Simulation summary

r2SCAN gives strontium gallium silicide (Sr₂GaSi₃) [Fmmm, No. 69] a hyperbolic bandwidth of 0.00 eV and a mean ε2 over 800–2500 nm (interband only, no Drude term) of 23.
r2SCAN gives LaScPt2Al [I-4m2] a hyperbolic bandwidth of 0.00 eV and a mean ε2 over 800–2500 nm (interband only, no Drude term) of 38.
r2SCAN gives lanthanum platinum germanide (LaPtGe) [P6̄m2, No. 187] a hyperbolic bandwidth of 0.00 eV and a mean ε2 over 800–2500 nm (interband only, no Drude term) of 34.
r2SCAN gives the La-Cu-Ga-Al compound La₂CuGa₄Al₃ [P4̄m2, No. 115] a hyperbolic bandwidth of 0.00 eV and a mean ε2 over 800–2500 nm (interband only, no Drude term) of 44.